Calculated properties

| formula | symmetry | theory | result |
|---|---|---|---|
| RaSr2Y6O12 | P-6 | DFT (r2SCAN) | electron mass m* in the basal (ab) plane 3.2 m_e; effective electron mass in the c direction 0.23 m_e |
| C11H9ClCuN9 | P21/m, no. 11 | r²SCAN+rVV10 | effective mass of electrons along the crystallographic b axis 2.3 m_e; electron effective mass along [100] 15 m_e |
| RuTiF6 | R-3, no. 148 | r²SCAN+U | electron mass m* in the basal (ab) plane 2.6 m_e; effective electron mass in the c direction 2.1 m_e |
| Ga2TiF6 | C2/m | r²SCAN+U+rVV10 | effective electron mass at 20° to the [10−1] direction 10 m_e; effective electron mass at 13° to the [101] direction 20 m_e; effective mass of electrons along the crystallographic b axis 30 m_e |
| Au2TlRbI4 | I222, no. 23 | r²SCAN+rVV10 | effective mass of electrons along the crystallographic b axis 0.68 m_e; electron effective mass along [100] 0.96 m_e; effective electron mass in the c direction 2.6 m_e |
| RaHfB2O6 | R-3c, no. 167 | DFT (r2SCAN) | electron mass m* in the basal (ab) plane 0.69 m_e; effective electron mass in the c direction 1.0 m_e |
| IrNaH2Cl8 | C2/m, no. 12 | r²SCAN+rVV10 | electron effective mass perpendicular to the bc plane 12 m_e; effective mass of electrons along the crystallographic b axis 13 m_e |
| Y2Hf2O5Se2 | I4/mmm | DFT (r2SCAN) | electron mass m* in the basal (ab) plane 0.49 m_e; effective electron mass in the c direction 48 m_e |
| YBi2O4At | P4/mmm | DFT (r2SCAN) | electron mass m* in the basal (ab) plane 0.14 m_e; effective electron mass in the c direction 0.47 m_e |
| In2CdBr2Cl2 | C2/m, no. 12 | r²SCAN+rVV10 | effective mass of electrons along the crystallographic b axis 0.39 m_e; effective electron mass at 2° to the a direction 0.46 m_e; electron effective mass at 2° from c* 0.90 m_e |
| K3Ag3P2 | R-3m | r²SCAN+rVV10 | electron mass m* in the basal (ab) plane 0.23 m_e; effective electron mass in the c direction 1.8 m_e |
| InTlNa2S4 | P2/m, no. 10 | DFT (r2SCAN) | effective electron mass at 6° to the a direction 0.28 m_e; effective mass of electrons along the crystallographic b axis 0.41 m_e; electron effective mass at 6° from c* 0.66 m_e |
| C15H11NO2 | P21, no. 4 | r²SCAN+rVV10 | electron effective mass along [100] 2.8 m_e; effective mass of electrons along the crystallographic b axis 3.6 m_e |
| C15H12O4 | P21, no. 4 | r²SCAN+rVV10 | effective mass of electrons along the crystallographic b axis 4.7 m_e |
| ZrPbRb2Se4 | P2/m, no. 10 | r²SCAN+rVV10 | effective mass of electrons along the crystallographic b axis 0.29 m_e; effective electron mass at 2° to the [101] direction 1.4 m_e; effective electron mass at 7° to the [10−1] direction 14 m_e |
| PmAgCs2I6 | P-3m1, no. 164 | r²SCAN+rVV10 | electron mass m* in the basal (ab) plane 0.56 m_e; effective electron mass in the c direction 8.6 m_e |